First-principles data

Formula & Space group & Case & Functional & Remark & Result \\
\hline
tetragonal TiNi2Ge2 & I4/mmm & - & MACE-MPA-0 (machine-learned potential) & - & elastic constant C44 69.91 GPa; highest zone-centre vibration of the computed cell 305.5 cm⁻¹; Poisson's ratio (Hill average) 0.346; longitudinal speed of sound in a polycrystal 5.814 km/s; transverse speed of sound in a polycrystal 2.821 km/s; elastic Debye temperature 390.3 K \\
tetragonal DyCo2BC & I4mm & - & SevenNet-l3i5 (machine-learned potential) & - & elastic constant C44 42.47 GPa; Poisson's ratio (Hill average) 0.323; longitudinal speed of sound in a polycrystal 5.544 km/s; transverse speed of sound in a polycrystal 2.835 km/s; elastic Debye temperature 417.7 K \\
trigonal BaAlSnH & P3m1 & - & PET-MAD-S 1.6 (machine-learned potential) & - & elastic constant C44 33.53 GPa; Poisson's ratio (Hill average) 0.207; longitudinal speed of sound in a polycrystal 4.136 km/s; transverse speed of sound in a polycrystal 2.513 km/s; elastic Debye temperature 285.2 K \\
Ni2Pd2GeSi & P4/mmm & 2 + 2 superlattice & MACE-MPA-0 (machine-learned potential) & - & elastic constant C44 37.96 GPa; Poisson's ratio (Hill average) 0.367; longitudinal speed of sound in a polycrystal 4.922 km/s; transverse speed of sound in a polycrystal 2.258 km/s; elastic Debye temperature 309.1 K \\
tetragonal NiCo3Al2 & P4/mmm & - & PET-OMat-S (machine-learned potential) & - & elastic constant C44 142.2 GPa; highest zone-centre vibration of the computed cell 370.9 cm⁻¹; Poisson's ratio (Hill average) 0.293; longitudinal speed of sound in a polycrystal 6.380 km/s; transverse speed of sound in a polycrystal 3.452 km/s; elastic Debye temperature 509.4 K \\
BaPb2 & P-3m1 & - & vdW-DF2 & - & elastic constant C44 17.24 GPa; Poisson's ratio (Hill average) 0.290; longitudinal speed of sound in a polycrystal 2.406 km/s; transverse speed of sound in a polycrystal 1.309 km/s; elastic Debye temperature 124.6 K \\
tetragonal ordered Hf0.5Ti0.5CoPdIn & P4/nmm & 2 + 2 superlattice & PET-OMat-S (machine-learned potential) & - & elastic constant C44 73.48 GPa; Poisson's ratio (Hill average) 0.367; longitudinal speed of sound in a polycrystal 4.387 km/s; transverse speed of sound in a polycrystal 2.010 km/s; elastic Debye temperature 267.7 K \\
tetragonal SrRhO & P42/mmc & - & SevenNet-l3i5 (machine-learned potential) & doubtful: it relaxed to a cell whose proportions differ from the given one's by over 8% & elastic constant C44 19.85 GPa; highest zone-centre vibration of the computed cell 705.4 cm⁻¹; Poisson's ratio (Hill average) 0.334; longitudinal speed of sound in a polycrystal 4.312 km/s; transverse speed of sound in a polycrystal 2.153 km/s; elastic Debye temperature 270.9 K \\
rhombohedral Er2BiSe & R-3m & - & SevenNet-0 (machine-learned potential) & - & elastic constant C44 42.40 GPa; highest zone-centre vibration of the computed cell 151.8 cm⁻¹; Poisson's ratio (Hill average) 0.361; longitudinal speed of sound in a polycrystal 3.338 km/s; transverse speed of sound in a polycrystal 1.558 km/s; elastic Debye temperature 174.4 K \\
hexagonal Pd2Te & P63/mmc & - & PET-MAD-S 1.6 (machine-learned potential) & - & elastic constant C44 39.99 GPa; Poisson's ratio (Hill average) 0.421; longitudinal speed of sound in a polycrystal 3.779 km/s; transverse speed of sound in a polycrystal 1.394 km/s; elastic Debye temperature 174.4 K \\
SrNiAu2 & R3m & - & PET-OMat-S (machine-learned potential) & - & elastic constant C44 14.31 GPa; highest zone-centre vibration of the computed cell 186.5 cm⁻¹; Poisson's ratio (Hill average) 0.340; longitudinal speed of sound in a polycrystal 2.919 km/s; transverse speed of sound in a polycrystal 1.439 km/s; elastic Debye temperature 169.4 K \\
Mn2FeIr2CoAlGa & P-4m2 & 2 + 2 superlattice & PET-OMat-S (machine-learned potential) & - & elastic constant C44 128.2 GPa; Poisson's ratio (Hill average) 0.304; longitudinal speed of sound in a polycrystal 5.156 km/s; transverse speed of sound in a polycrystal 2.738 km/s; elastic Debye temperature 389.0 K \\